We ran DFT (PBEsol) on the neutral Va_{La} defect in Ba2CoLa2O12Te2 (R-3, #148) (periodic cell with 38 atoms) and found that its net spin moment of the cell is 9 μB and its largest spin moment on one atom is 2.923 μB.